Simulation summary

WSn11Sr4O16 (space group No. 1) was studied in r2SCAN, where its ΔHf equals -1.7 eV per atom.
hexagonal antiperovskite BiBa3N was studied in r2SCAN, where its ΔHf equals -1.0 eV per atom.
ScIr3B (space group Pm-3m) was studied in r2SCAN+rVV10, where its ΔHf equals -0.7 eV per atom.
NbTi15N16 (space group No. 229) was studied in r2SCAN, where its ΔHf equals -1.9 eV per atom.